DFT results

crystal, space group, functional, remark, top zone-centre optical mode [cm-1]
SrPt2In2, "C2/m, monoclinic", PBEsol, without LO-TO splitting, 167